Computed values

bare Pt(111), Cl atom (in Cl3Si; bonded to Si; one of 3 alike) of the adsorbed product of the step SiCl4 → SiCl3* + Cl*, coverage 0.94 per nm² by r2SCAN ΔSCF on r2SCAN+rVV10 geometries (remark: its lab check passed, but had no case like this; the program warned about the relaxation's electronic state; the product may have lower forms) => Cl 2p3/2 core-level binding energy relative to EF (calibrated against one experimental peak) 198.68 eV
InGaZnO4 (amorphous, quench rate = 3 K/ps), In atom (bonded to 6 O; to 5 O without the defect; 2.65 Å from the defect) at interstitial H (charge +1; as a hydroxyl; nearest metals Ga at 2.5 Å, In at 2.7 Å, Ga at 2.9 Å, In at 3.1 Å and Zn at 3.1 Å) by r2SCAN (remark: such values missed their lab check, which had only other elements; a learned potential made the glass) => ¹¹⁵In quadrupolar coupling constant C_Q -352 MHz, EFG asymmetry parameter η 0.49